Simulation summary

formula & symmetry & method & remark & result \\
\hline
Bi₂S₂Se & Immm & r2SCAN+D4 & doubtful & harmonic mean of the directional hole effective masses 0.236 m₀ \\
K2TlInI4 & P2/m & GAM & doubtful & harmonic mean of the directional hole effective masses 1.313 m₀ \\
In2SiGeO6 & P31m & HSE06 hybrid DFT & - & harmonic mean of the directional hole effective masses 0.895 m₀; modulus of rigidity (Hill average) 53.92 GPa; Young's modulus E in the Hill approximation 141.0 GPa; highest phonon frequency at q = 0 for the cell used in the calculation 852.1 cm-1; alloy formation enthalpy from the P-31m parent compounds InGeO₃ and InSiO₃ -13.22 meV/atom; Voigt-Reuss-Hill Poisson ratio ν_VRH 0.307 \\
Sr₃STe₂ & I4/mmm & PBEsol+D3 & - & harmonic mean of the directional hole effective masses 0.348 m₀ \\
InAl₃Se₄ & P6₃mc & r2SCAN+D3(BJ) & - & harmonic mean of the directional hole effective masses 0.474 m₀ \\
FrCuS & Cmcm & r2SCAN meta-GGA & doubtful & harmonic mean of the directional hole effective masses 0.592 m₀ \\
HfSnSSe₃ & P3m1 & optB88-vdW & doubtful: the gap is so narrow that the bands may be inverted & harmonic mean of the directional hole effective masses 0.265 m₀ \\
Cu₂Al₂SeSTe₂ & C2 & DFT-LDA & - & harmonic mean of the directional hole effective masses 0.294 m₀; alloy formation enthalpy from the I212121 parent compounds CuAlSTe and CuAlSeTe -1.873 meV/atom \\
LiYTe₂ & R-3m & r2SCAN meta-GGA & - & harmonic mean of the directional hole effective masses 0.547 m₀ \\
LaSi2NbO8 & I-4m2 & r2SCAN meta-GGA & doubtful & harmonic mean of the directional hole effective masses 1.290 m₀ \\
RbK4CuSb2 & R-3m & DFT (PBEsol) & - & harmonic mean of the directional hole effective masses 0.846 m₀; modulus of rigidity (Hill average) 5.28 GPa; Young's modulus E in the Hill approximation 14.35 GPa; elastic constant C11 32.73 GPa; elastic constant C12 12.48 GPa \\
Li₃InAg₂At₆ & P31m & r2SCAN meta-GGA & - & harmonic mean of the directional hole effective masses 1.391 m₀ \\
YScN₂ & R3m & r2SCAN meta-GGA & - & harmonic mean of the directional hole effective masses 0.430 m₀ \\
Sr₂RuGaO₆ & Fm-3m & SCAN+rVV10 & not the ground state & harmonic mean of the directional hole effective masses 1.794 m₀; largest atomic spin magnetic moment 1.964 μ_B \\
Ba₂As₂O₇ & Imma & EV93 & - & harmonic mean of the directional hole effective masses 1.550 m₀ \\
InGaAl₂Sb₄ & Pmm2 & DFT (PBEsol) & - & harmonic mean of the directional hole effective masses 0.091 m₀; modulus of rigidity (Hill average) 27.21 GPa; Young's modulus E in the Hill approximation 69.18 GPa; Voigt-Reuss-Hill Poisson ratio ν_VRH 0.271; estimated Vickers hardness (empirical correlation) 4.108 GPa \\
BaSr₂W₂O₉ & R3m & DFT (PBEsol) & doubtful & harmonic mean of the directional hole effective masses 1.492 m₀ \\
CaZn₄Te₅ & I-4m2 & SCAN & - & harmonic mean of the directional hole effective masses 0.606 m₀ \\
MgB₂GeN₄ & I-42m & r2SCAN meta-GGA & doubtful & harmonic mean of the directional hole effective masses 0.682 m₀ \\
KIrS₂ & P3m1 & PBEsol+SOC & - & harmonic mean of the directional hole effective masses 1.087 m₀ \\
Y₂GeBr₂ & R-3m & r2SCAN+D3(BJ) & - & harmonic mean of the directional hole effective masses 0.552 m₀ \\
K₂Na₂GeO₄ & C2/m & r2SCAN meta-GGA & doubtful & harmonic mean of the directional hole effective masses 1.243 m₀ \\
As₄Se₄IBr₃ & Cm & HSE06+D3(BJ) & - & harmonic mean of the directional hole effective masses 1.043 m₀; modulus of rigidity (Hill average) 11.88 GPa; Young's modulus E in the Hill approximation 30.71 GPa; highest phonon frequency at q = 0 for the cell used in the calculation 270.7 cm-1; alloy formation enthalpy from the P21/m parent compounds AsSeBr and AsSeI 1.133 meV/atom; Voigt-Reuss-Hill Poisson ratio ν_VRH 0.293 \\
Al₂CO & R-3m & DFT (PBEsol) & - & harmonic mean of the directional hole effective masses 0.619 m₀; modulus of rigidity (Hill average) 128.7 GPa; Young's modulus E in the Hill approximation 316.4 GPa; elastic constant C11 387.8 GPa; elastic constant C12 115.9 GPa \\